Computed values

[DFT-PBEsol] Co₃C₂Se₂O₁₀ (space group No. 12), neutral cobalt-site vacancy (V_Co) (site 2 of 2), 34-atom supercell (remark: doubtful: the moment doesn't fit the electron count, so bands are partly filled on this k-mesh): computed ε(lowest unoccupied) − ε(highest occupied) = 0.000 eV
[DFT-HSE06] W₂CuCaO₈ (space group No. 2), neutral oxygen-site vacancy (V_O) (site 3 of 4), 36-atom supercell: computed ε(lowest unoccupied) − ε(highest occupied) = 1.537 eV, total magnetic moment per cell = 1 Bohr magnetons, maximum local spin moment = 0.757 Bohr magnetons